Q: What does r²SCAN+rVV10 give for tetragonal P42/nmc Hf0.5Zr0.5O2 co-doped with La on 12.5% of cation sites and F on 6.25% of anion sites (fully relaxed, single Hf14Zr14La4O60F4 SQS) (remark: the tetragonal cell is distorted, and is tetragonal only on average)?
A: The mean Born effective charge of La is 4.21 e, the mean Born effective charge of Hf is 5.21 e, the mean Born effective charge of Zr is 5.30 e, the mean Born effective charge of O is -2.63 e and the mean Born effective charge of F is -1.56 e.